{"compound": "LiBa2ZnFeN3", "space_group": "Cc", "method": "r2SCAN meta-GGA", "compression modulus [GPa]": 64}
{"compound": "tetragonal BaCeAu4Ge4", "space_group": "#123", "method": "r2SCAN meta-GGA", "mean atomic volume [Å³/atom]": 21.7}